Crystal  Symmetry  Method  Volume magnetization μ<sub>0M</sub> [T]  Spin polarization ratio at the Fermi level [%]
AuNi<sub>3</sub>N  Pm-3m, cubic  r²SCAN  0.18  -43